Computed values

θ-TaN in P-6m2, +1.5% biaxial strain in the (10-10) plane
functional: LDA (VWN)
density of states within about 0.2 eV of the Fermi level: 0.034 states/eV per atom

MgHg3SeTe3 in No. 160, lattice fixed to that of CdHg3SeTe3
functional: LDA
calculated band gap: 0.0 eV

RbAcSeTe in No. 160
functional: PET-OMat-S (machine-learned potential)
elastic constant C44: 14.03 GPa
Poisson's ratio (Hill average): 0.253
longitudinal speed of sound in a polycrystal: 2.890 km/s
transverse speed of sound in a polycrystal: 1.661 km/s
elastic Debye temperature: 159.8 K

ScTiMn4 in No. 216
functional: r²SCAN
remark: doubtful
calculated band gap: 0.0 eV

MgNiO2 in No. 47, uniaxially strained by -4.5% along [001]
functional: HSE06
longest distance from Mg to its first shell of neighbours: 2.117 Å
mean transverse strain: 1.172 %

Sn5ZnS3Se3 in No. 146, lattice fixed to that of Cd5ZnS3Se3
functional: r²SCAN+rVV10+SOC
density of states within about 0.4 eV of the Fermi level: 0.337 states/eV per atom

Hg2CdZnTe4 in No. 82
functional: GGA-PBEsol
remark: without LO-TO splitting
highest zone-center phonon frequency: 174 cm⁻¹

Ca2MgGa3 in R-3m
functional: HSE06
volume: 22 Å³ per atom